First-principles data

- CaSeO4·2H2O in C2/c: r2SCAN+rVV10 principal EFG component Vzz at the Ca site 2.27 ×10²¹ V/m², asymmetry parameter of the electric field gradient at Ca 0.38, Ca NQCC (absolute value) 2.24 MHz, max. NQR freq. (Ca) 0.472 MHz, principal EFG component Vzz at the Se site 0.53 ×10²¹ V/m², asymmetry parameter of the electric field gradient at Se 0.09
- Sr2Rh2Br in P63/mmc: r2SCAN+rVV10 principal EFG component Vzz at the Sr site -1.32 ×10²¹ V/m², asymmetry parameter of the electric field gradient at Sr 0.00, Sr NQCC (absolute value) 9.77 MHz, max. NQR freq. (Sr) 1.63 MHz, principal EFG component Vzz at the Rh site 2.40 ×10²¹ V/m², asymmetry parameter of the electric field gradient at Rh 0.00
- NaUI4 in C2/m: r2SCAN+rVV10 principal EFG component Vzz at the Na site 0.34 ×10²¹ V/m², asymmetry parameter of the electric field gradient at Na 0.08, Na NQCC (absolute value) 0.849 MHz, max. NQR freq. (Na) 0.425 MHz
- CaNiO3 in R-3c: r2SCAN+U principal EFG component Vzz at the Ca site 2.24 ×10²¹ V/m², asymmetry parameter of the electric field gradient at Ca 0.00, Ca NQCC (absolute value) 2.21 MHz, max. NQR freq. (Ca) 0.474 MHz, principal EFG component Vzz at the Ni site -0.94 ×10²¹ V/m², asymmetry parameter of the electric field gradient at Ni 0.00
- NiLaSi3 in I4mm: r²SCAN principal EFG component Vzz at the La site 3.22 ×10²¹ V/m², asymmetry parameter of the electric field gradient at La 0.00, La NQCC (absolute value) 16.1 MHz, max. NQR freq. (La) 3.44 MHz, principal EFG component Vzz at the Ni site -0.67 ×10²¹ V/m², asymmetry parameter of the electric field gradient at Ni 0.00
- BeNbSi in Pnma: r²SCAN principal EFG component Vzz at the Nb site 3.68 ×10²¹ V/m², asymmetry parameter of the electric field gradient at Nb 0.89, Nb NQCC (absolute value) 28.5 MHz, max. NQR freq. (Nb) 4.42 MHz, principal EFG component Vzz at the Be site 0.31 ×10²¹ V/m², asymmetry parameter of the electric field gradient at Be 0.01
- CsHIF in Cm: r2SCAN+rVV10 principal EFG component Vzz at the Cs site 3.37 ×10²¹ V/m², asymmetry parameter of the electric field gradient at Cs 0.12, Cs NQCC (absolute value) 0.280 MHz, max. NQR freq. (Cs) 0.060 MHz, principal EFG component Vzz at the H site 3.17 ×10²¹ V/m², asymmetry parameter of the electric field gradient at H 0.03
- Sn2Lu in Cmcm: r²SCAN principal EFG component Vzz at the Lu site -0.51 ×10²¹ V/m², asymmetry parameter of the electric field gradient at Lu 0.47, Lu NQCC (absolute value) 43.3 MHz, max. NQR freq. (Lu) 9.06 MHz